| formula | symmetry | functional | remark | result |
|---|---|---|---|---|
| monoclinic FePdF5 | P2_1/c | HSE06 hybrid DFT | - | computed minimum direct band gap 4.06 eV |
| tetragonal Rb2BaPa2O7 | I4/mmm | HSE06 hybrid DFT | - | computed minimum direct band gap 4.98 eV |
| hexagonal GST-147 | - | HSE06 hybrid DFT | - | computed minimum direct band gap 0.54 eV |
| rhombohedral rubidium hexafluoroniobate | R-3 | HSE06 hybrid DFT | - | computed minimum direct band gap 7.65 eV |
| trigonal Zr2Ir2BiSb | P3m1 | HSE06 hybrid DFT | - | computed minimum direct band gap 1.52 eV |
| orthorhombic LiSrSb | Pnma | r2SCANh | - | computed minimum direct band gap 1.44 eV; ρ_calc 4.36 g cm⁻³; E_compound − E_competing phases -80 meV/atom |
| orthorhombic CsMgH3 | - | r2SCAN meta-GGA | - | computed minimum direct band gap 3.59 eV |
| monoclinic Tl2PdI4Br2 | Pc | HSE06 hybrid DFT | - | computed minimum direct band gap 0.99 eV |
| hexagonal NaLiBe2As2 | P6_3/mmc | r2SCAN meta-GGA | - | computed minimum direct band gap 1.49 eV |
| tetragonal RbKGdTaO5 | P4/nmm | r2SCAN meta-GGA | - | computed minimum direct band gap 3.68 eV |
| Sm3Fe4ThO12 | P1 | HSE06 hybrid DFT | 4f levels left out | computed minimum direct band gap 1.90 eV |
| CsSiBO4 | Pna21 | r2SCAN0 | - | computed minimum direct band gap 8.32 eV; ρ_calc 4.22 g cm⁻³; E_compound − E_competing phases 16 meV/atom |